Computed values

r2SCAN+rVV10 run on ZrO2 in the tetragonal P42/nmc structure with Ba replacing 6.25% of the cations, charge-balanced by vacancies on 3.12% of the O sites, clamped to the polar phase's (001) plane at -2% biaxial strain, in its own lowest orientation, one quasi-random Zr30Ba2O62 cell (remark: the tetragonal cell is distorted, and is tetragonal only on average) finished: volume per cation site = 34.06 Å^3, σ_∥ (mean in-plane stress, tensile positive) = -5.0 GPa
r2SCAN+rVV10 run on La-doped ferroelectric ZrO2 (Pca21, 6.25% cation substitution, 1.56% of O sites vacant for charge compensation) with dopants filling adjacent (001) cation planes one after another, stress-free, Zr30La2O63 cell finished: volume per cation site = 34.53 Å^3, average anion off-centring along the polar direction, relative to the fluorite sites = 0.266 Å
r2SCAN+rVV10 run on magnesium-substituted bulk Al0.67Sc0.33N in the graphite-like hexagonal phase (sheets held planar, 6.25% of cations substituted, compensated by removing 2.08% of the nitrogen), stress-free, one quasi-random Al29Sc16Mg3N47 cell finished: volume per cation site = 22.13 Å^3, c/a = 1.239
r2SCAN+rVV10 run on tetragonal (P42/nmc) ZrO2 with Ti on 6.25% of the cation sites, clamped to the polar phase's (001) plane at -3% biaxial strain, in its own lowest orientation, one quasi-random Zr30Ti2O64 cell finished: volume per cation site = 32.87 Å^3, σ_∥ (mean in-plane stress, tensile positive) = -8.6 GPa
r2SCAN+rVV10 run on zinc blende ZnO co-doped with 25% Li and 25% Sc on the cation sites, stress-free, one quasi-random Zn24Li12Sc12O48 cell finished: volume per cation site = 23.86 Å^3
r2SCAN+rVV10 run on zinc-substituted bulk AlN in the graphite-like hexagonal phase (sheets held planar, 6.25% of cations substituted, compensated by removing 2.08% of the nitrogen), stress-free, one quasi-random Al45Zn3N47 cell finished: volume per cation site = 19.66 Å^3, c/a = 1.256
r2SCAN+rVV10 run on Sc-doped rocksalt GaN with 4.17% of the cation sites substituted, stress-free, one quasi-random Ga46Sc2N48 cell finished: volume per cation site = 18.83 Å^3
r2SCAN+rVV10 run on AlN (wurtzite), Lu content 16.7% of cation sites, (0001) film at +1% biaxial strain, one quasi-random Al40Lu8N48 cell, lowest unconstrained path found for polarization reversal in 48 formula units finished: volume per cation at the transition state = 22.89 Å^3, axial ratio c/a of the saddle-point configuration = 1.555, calculated band-gap energy (at the transition state) = 3.54 eV
r2SCAN+rVV10 run on planar-constrained hexagonal h-AlN with 8.33% of the cations replaced by Gd, clamped to the wurtzite phase's (0001) plane at -2% biaxial strain, one quasi-random Al44Gd4N48 cell finished: volume per cation site = 19.79 Å^3, c/a = 1.526, σ_∥ (mean in-plane stress, tensile positive) = -42.4 GPa
r2SCAN+rVV10 run on monoclinic (P21/c) HfO2 with Gd on 6.25% of the cation sites and compensating vacancies on 1.56% of the O sites, clamped to the polar phase's (001) plane at +2% biaxial strain, in its own lowest orientation, one quasi-random Hf30Gd2O63 cell finished: volume per cation site = 34.94 Å^3, σ_∥ (mean in-plane stress, tensile positive) = -0.2 GPa
r2SCAN+rVV10 run on Pca21-phase HfO2 with Si on 6.25% of cation sites, the Si dopants taking adjacent cation planes normal to the polar phase's c axis in succession, stress-free, Hf30Si2O64 cell, uniform polarization reversal with the polar and spacer layers swapping roles (remark: another path to the same state is lower) finished: volume per cation at the transition state = 34.91 Å^3, calculated band-gap energy (at the transition state) = 5.24 eV
r2SCAN+rVV10 run on polar orthorhombic (Pca21) HfO2 with Gd on 6.25% of the cation sites, Ti on 3.12% of the cation sites and compensating vacancies on 1.56% of the O sites, stress-free, one quasi-random Hf29Gd2TiO63 cell, uniform polarization reversal through the tetragonal structure (remark: the tetragonal structure is distorted; 4f levels left out) finished: volume per cation at the transition state = 33.61 Å^3, calculated band-gap energy (at the transition state) = 3.86 eV
r2SCAN+rVV10 run on monoclinic (P21/c) Hf0.5Zr0.5O2 with Be on 3.12% of the cation sites and compensating vacancies on 1.56% of the O sites, clamped to the polar phase's (001) plane at +2% biaxial strain, in its own lowest orientation, one quasi-random Zr16Hf15BeO63 cell finished: volume per cation site = 34.75 Å^3, σ_∥ (mean in-plane stress, tensile positive) = -0.1 GPa
r2SCAN+rVV10 run on tetragonal HfO2 in P42/nmc with La at 6.25% of the cation sites, compensating O vacancies at 1.56% and non-compensating O vacancies at 1.56% of the O sites, stress-free, one quasi-random Hf30La2O62 cell (remark: the tetragonal cell is distorted, and is tetragonal only on average) finished: volume per cation site = 33.61 Å^3
r2SCAN+rVV10 run on (Zn, Hf)-codoped w-Al0.67Sc0.33N with Zn on 8.33% and Hf on 8.33% of cation sites, stress-free, one quasi-random Al24Sc16Hf4Zn4N48 cell finished: volume per cation site = 23.90 Å^3, c/a = 1.489, average internal parameter u = 0.4041
r2SCAN+rVV10 run on oxygen-deficient antipolar Pbca HfO2 with cation fractions of 6.25% Al and 6.25% Y compensated by vacancies at 3.12% of the oxygen positions, stress-free, one quasi-random Hf28Al2Y2O62 cell finished: volume per cation site = 32.90 Å^3
r2SCAN+rVV10 run on polar orthorhombic (Pca21) Hf0.5Zr0.5O2 with Mg on 3.12% of the cation sites and compensating vacancies on 1.56% of the O sites, (111) film at -2% biaxial strain, one quasi-random Zr16Hf15MgO63 cell, uniform polarization reversal with oxygen crossing the cation planes, through Pbcm finished: volume per cation at the transition state = 32.28 Å^3, calculated band-gap energy (at the transition state) = 3.97 eV
r2SCAN+rVV10 run on Al0.75Sc0.25N (wurtzite), Ga content 8.33% of cation sites, (0001) film at +3% biaxial strain, one quasi-random Al32Sc12Ga4N48 cell, lowest unconstrained path found for polarization reversal in 48 formula units finished: volume per cation at the transition state = 23.01 Å^3, axial ratio c/a of the saddle-point configuration = 1.452, calculated band-gap energy (at the transition state) = 2.90 eV
r2SCAN+rVV10 run on calcium-substituted bulk AlN in the graphite-like hexagonal phase (sheets held planar, 18.8% of cations substituted, compensated by removing 6.25% of the nitrogen), stress-free, one quasi-random Al39Ca9N45 cell finished: volume per cation site = 21.68 Å^3, c/a = 1.296
r2SCAN+rVV10 run on polar orthorhombic (Pca21) Hf0.5Zr0.5O2 with Ce on 6.25% of the cation sites, clamped to the polar phase's (001) plane at -2% biaxial strain, in its own lowest orientation, one quasi-random Hf15Zr15Ce2O64 cell finished: volume per cation site = 33.92 Å^3, σ_∥ (mean in-plane stress, tensile positive) = -0.9 GPa
r2SCAN+rVV10 run on tetragonal P42/nmc ZrO2 containing 6.25 Al atoms per 100 cation sites and 1.56 compensating vacancies per 100 O sites (dopants successively filling adjacent cation sheets normal to the polar phase's [010] direction), stress-free, Zr30Al2O63 cell finished: volume per cation site = 33.02 Å^3
r2SCAN+rVV10 run on polar orthorhombic (Pca21) HfO2 with Ce on 37.5% of the cation sites, stress-free, one quasi-random Hf20Ce12O64 cell (remark: the polar phase is strongly distorted) finished: volume per cation site = 36.15 Å^3, average anion off-centring along the polar direction, relative to the fluorite sites = 0.178 Å
r2SCAN+rVV10 run on Ga0.75Sc0.25N (wurtzite), Lu content 12.5% of cation sites, stress-free, one quasi-random Ga30Sc12Lu6N48 cell finished: volume per cation site = 25.10 Å^3, c/a = 1.547, average internal parameter u = 0.3918
r2SCAN+rVV10 run on (Mg, Hf) co-doped layered hexagonal AlN with 25% Mg and 25% Hf on the cation sites, layers held flat, stress-free, one quasi-random Al24Mg12Hf12N48 cell finished: volume per cation site = 22.70 Å^3, c/a = 1.243
r2SCAN+rVV10 run on tetragonal (P42/nmc) ZrO2 with Ce on 6.25% of the cation sites, clamped to the polar phase's (111) plane at +2% biaxial strain, in its own lowest orientation, one quasi-random Zr30Ce2O64 cell finished: volume per cation site = 34.75 Å^3, σ_∥ (mean in-plane stress, tensile positive) = 3.8 GPa
r2SCAN+rVV10 run on silicon-doped tetragonal-phase HfO2 (P42/nmc), doping level 3.12% of cation sites, stress-free, one quasi-random Hf31SiO64 cell finished: volume per cation site = 32.86 Å^3
r2SCAN+rVV10 run on planar-constrained hexagonal h-GaN with 16.7% of the cations replaced by Sc, clamped to the wurtzite phase's (0001) plane at -1% biaxial strain, one quasi-random Ga40Sc8N48 cell finished: volume per cation site = 22.51 Å^3, c/a = 1.583, σ_∥ (mean in-plane stress, tensile positive) = -25.0 GPa
r2SCAN+rVV10 run on AlN (wurtzite), Gd content 41.7% of cation sites, stress-free, one quasi-random Al28Gd20N48 cell finished: volume per cation site = 26.78 Å^3, c/a = 1.549, average internal parameter u = 0.3914
r2SCAN+rVV10 run on polar Pca2₁ phase of Hf0.5Zr0.5O2 with 12.5 cat.% Nb and N on 6.25% of anion sites, stress-free, one quasi-random Hf14Zr14Nb4O60N4 cell, lowest unconstrained path found for polarization reversal in 32 formula units finished: volume per cation at the transition state = 33.37 Å^3, calculated band-gap energy (at the transition state) = 2.99 eV
r2SCAN+rVV10 run on wurtzite ZnO with Mg on 33.3% of the cation sites, stress-free, one quasi-random Zn32Mg16O48 cell, uniform polarization reversal through the layered hexagonal structure finished: volume per cation at the transition state = 22.54 Å^3, axial ratio c/a of the saddle-point configuration = 1.334, calculated band-gap energy (at the transition state) = 2.11 eV
r2SCAN+rVV10 run on Zn/Ta co-doped rocksalt AlN with 4.17% Zn and 2.08% Ta on the cation sites, stress-free, one quasi-random Al45Zn2TaN48 cell finished: volume per cation site = 16.73 Å^3
r2SCAN+rVV10 run on antipolar o-phase of ZrO2 with space group P 2_1/b 2_1/c 2_1/a (Pbca), clamped to the polar phase's (111) plane at +3% biaxial strain, in its own lowest orientation finished: volume per cation site = 34.90 Å^3, σ_∥ (mean in-plane stress, tensile positive) = 10.9 GPa